{"compound": "rhombohedral Bi", "method": "GGA-PBE", "remark": "doubtful", "N(E) within ~0.2 eV of E_F [states/eV per atom]": 0.056, "ΔE (vs. Pm3̄m phase) [meV atom⁻¹]": -56.20}
{"compound": "As1 I3", "space_group": "P3̄1m", "method": "PET-OMAD-S+D3(BJ) (machine-learned potential)", "elastic constant C44 [GPa]": 5.73, "Poisson's ratio from the Hill-averaged bulk and shear moduli": 0.259, "polycrystalline longitudinal elastic wave velocity v_l [km s⁻¹]": 2.325, "S-wave velocity of the polycrystalline material [km s⁻¹]": 1.326, "elastic-constant Debye temperature T_D [K]": 136.9}
{"compound": "CdBe3S3Se", "space_group": "P3m1", "method": "GGA-PBEsol", "elastic-constant Debye temperature T_D [K]": 419.3}
{"compound": "SiGe", "space_group": "R-3m", "method": "GGA-PBEsol", "lowest zone-centre optic mode frequency (negative when imaginary) [cm-1]": 72.95}